With DFT-r2SCAN, we obtain for Au4K3Cs12 (space group Im-3m) a difference in reflectivity between polarization directions at a wavelength of 633 nm of 0 points.
With r2SCAN+rVV10, we obtain for Y2GeO2 (space group I4/mmm) a difference in reflectivity between polarization directions at a wavelength of 633 nm of 70 points.
Calculations on Hf4MgN5 (space group I4/m) with DFT-r2SCAN yield a difference in reflectivity between polarization directions at a wavelength of 633 nm of 18 points.